Task: estimate the PET-OMat-S (machine-learned potential) result for Sr2PbO4 in I4/mmm (at 4 GPa).
Answer: elastic stiffness c44 52.57 GPa, Poisson's ratio ν_H in the Hill approximation 0.286, longitudinal acoustic velocity (polycrystalline average) 5.325 km/s, isotropic aggregate V_S 2.916 km/s and Debye temperature from elastic wave velocities 382.9 K

Task: estimate the CHGNet 0.3.0 (machine-learned potential) result for zinc germanium dinitride in #156.
Answer: elastic stiffness c44 25.02 GPa, Poisson's ratio ν_H in the Hill approximation 0.340, longitudinal acoustic velocity (polycrystalline average) 5.447 km/s, isotropic aggregate V_S 2.685 km/s and Debye temperature from elastic wave velocities 391.8 K

Task: estimate the SevenNet-0 (machine-learned potential) result for NbBiLi2O6 in #148.
Answer: elastic stiffness c44 67.50 GPa, Poisson's ratio ν_H in the Hill approximation 0.242, longitudinal acoustic velocity (polycrystalline average) 5.414 km/s, isotropic aggregate V_S 3.157 km/s and Debye temperature from elastic wave velocities 458.5 K

Q: What does SevenNet-0 (machine-learned potential) give for Zr2CSn MAX phase in #194?
A: The elastic stiffness c44 is 46.73 GPa, the Poisson's ratio ν_H in the Hill approximation is 0.343, the longitudinal acoustic velocity (polycrystalline average) is 5.063 km/s, the isotropic aggregate V_S is 2.475 km/s and the Debye temperature from elastic wave velocities is 314.2 K.

Task: estimate the PET-OMAD-S (machine-learned potential) result for AlGa4ScN6 in #156.
Answer: elastic stiffness c44 57.31 GPa, Poisson's ratio ν_H in the Hill approximation 0.302, longitudinal acoustic velocity (polycrystalline average) 7.358 km/s, isotropic aggregate V_S 3.922 km/s and Debye temperature from elastic wave velocities 575.0 K

Task: estimate the SevenNet-l3i5 (machine-learned potential) result for ordered ZnS0.5Se0.5 in #123.
Answer: elastic stiffness c44 40.90 GPa

Q: What does r2SCAN+rVV10 give for titanium monoarsenide in #225?
A: The elastic stiffness c44 is 49.40 GPa, the Poisson's ratio ν_H in the Hill approximation is 0.259, the longitudinal acoustic velocity (polycrystalline average) is 6.171 km/s, the isotropic aggregate V_S is 3.519 km/s and the Debye temperature from elastic wave velocities is 450.8 K.

Q: What does PET-OMat-S (machine-learned potential) give for thorium diantimonide in #129?
A: The elastic stiffness c44 is 19.18 GPa, the Poisson's ratio ν_H in the Hill approximation is 0.326, the longitudinal acoustic velocity (polycrystalline average) is 3.536 km/s, the isotropic aggregate V_S is 1.796 km/s and the Debye temperature from elastic wave velocities is 193.1 K.

Q: What does PET-OMAD-S (machine-learned potential) give for LiBe2SiGe in P4/nmm?
A: The elastic stiffness c44 is 37.36 GPa.

Task: estimate the PBE result for fluorite-type cobalt disilicide in #225.
Answer: elastic stiffness c44 83.45 GPa, Poisson's ratio ν_H in the Hill approximation 0.331, longitudinal acoustic velocity (polycrystalline average) 7.284 km/s, isotropic aggregate V_S 3.658 km/s and Debye temperature from elastic wave velocities 519.7 K
Measurements on it find a C44 of 84 GPa (single crystal, 298 K, ultrasonic) and a Debye temperature of 520 K (calorimetric, low-temperature specific heat).

Q: What does MACE-MPA-0 (machine-learned potential) give for RbBiTe2 in P63/mmc?
A: The elastic stiffness c44 is 11.42 GPa, the Poisson's ratio ν_H in the Hill approximation is 0.262, the longitudinal acoustic velocity (polycrystalline average) is 2.513 km/s, the isotropic aggregate V_S is 1.427 km/s and the Debye temperature from elastic wave velocities is 138.1 K.

Q: What does MACE-MPA-0 (machine-learned potential) give for NiRhCo2 in R-3m?
A: The elastic stiffness c44 is 93.05 GPa, the Poisson's ratio ν_H in the Hill approximation is 0.277, the longitudinal acoustic velocity (polycrystalline average) is 6.015 km/s, the isotropic aggregate V_S is 3.339 km/s and the Debye temperature from elastic wave velocities is 482.1 K.